Within SevenNet-l3i5+D3(BJ) (machine-learned potential), InScO₃ [R3m] is found to have a ΔH_f of -2.55 eV per atom.

InGa₆P₃As₄ [R3m] was studied in r²SCAN, where its ΔH_f equals -0.45 eV per atom.

Within PET-OMAD-S (machine-learned potential), Cs₂LiYI₆ [Fm3̄m] is found to have a ΔH_f of -1.60 eV per atom.

Within r²SCAN, FeSn5 [I4/mcm] is found to have a ΔH_f of 0.25 eV per atom.

MgSnCl6 [R-3] was studied in HSE06, where its ΔH_f equals -1.28 eV per atom.

Within rev-vdW-DF2, HfPtS₃Te [P3m1] is found to have a ΔH_f of -1.01 eV per atom.

Within HSE06, SrCd₂YTe₄ [P2/m] is found to have a ΔH_f of -1.04 eV per atom.

CoCu₂AuIn₂ [P4̄m2] was studied in r²SCAN, where its ΔH_f equals 0.12 eV per atom.

BeCdSiO₄ [I4̄] was studied in PBEsol+D3(BJ) (remark: doubtful: it includes the strain energy of another functional's geometry), where its ΔH_f equals -2.38 eV per atom.

Pb₅Ge₆C [Pm] was studied in r²SCAN, where its ΔH_f equals 0.39 eV per atom.

Within r²SCAN, Ag₃TlTiS₄ [P4̄3m] is found to have a ΔH_f of -0.67 eV per atom.

Within SCAN+rVV10, SrCdCr2O8 [I-4m2] is found to have a ΔH_f of -2.07 eV per atom.